DFT results

rubidium gold hydride RbAuH4 (C2/c) / r2SCAN shifted to the HSE06 gap / refractive index at long wavelengths 1.77 / electronic permittivity 3.12 / refractive index at 589 nm 1.81 / birefringence at long wavelengths 0.098 / birefringence at 589 nm 0.105 / Abbe number 23
palladium platinum antimonide PdPtSb4 (P2_1/c) / HSE / calculated band gap 0.0 eV